CaPd4Ge2(001) (space group P42/mnm), t_film = 3.9 Å by HSE06 (remark: doubtful) -> work function 4.28 eV
CaPdAs2 (space group P21/m), point defect P_As (4-fold site), 1 of 16 replaced by PBEsol -> density of states N(E) averaged over approximately EF ± 0.4 eV 0.340 states/eV per atom
Cs2PdH2 (space group Pnnm), neutral point defect V_H, 30-site supercell by HISS -> calculated largest eigenvalue gap in the neighborhood of the Fermi level 1.205 eV, calculated E_gap (HOMO-LUMO) 1.205 eV, net spin magnetic moment per cell 1 μB
In3B2P2As3 (space group Cm), point defect Si_As (next to 1 B), 1 of 9 replaced by BEEF-vdW -> density of states N(E) averaged over approximately EF ± 0.4 eV 0.093 states/eV per atom
ordered Al0.5In0.5B3N3P (space group C2) by HSE06+D3(BJ) -> calculated bandgap energy 2.79 eV
PtAu4Ag (space group Cmc21), (010) surface, 14.8 Å film by PBEsol -> calculated bandgap energy 0.00 eV
Mo4Co3NiGe4 (space group Pm) by r²SCAN -> mean atomic volume 13.2 Å^3/atom
Mg2Pd5Ag4Au (space group Cm) by EAM (force field) -> mean atomic volume 16.6 Å^3/atom
Mg2YCu2Ge2(11-20) (space group R-3m), t_film = 6.3 Å by PBEsol -> calculated bandgap energy 0.00 eV
TaPt4Zn3 (space group P4/mmm) by MS-B86bl (remark: doubtful: it includes the strain energy of another functional's geometry) -> ΔHf -0.61 eV atom⁻¹
MgIrZn2 (space group I4/mmm), (100) surface, 5.7 Å film by PBEsol (remark: doubtful) -> density of states N(E) averaged over approximately EF ± 0.2 eV 0.457 states/eV per atom
Sc4C2SbP (space group P-6m2), point defect Bi_Sb, 1 of 4 replaced by r²SCAN -> ΔE_sub 0.26 eV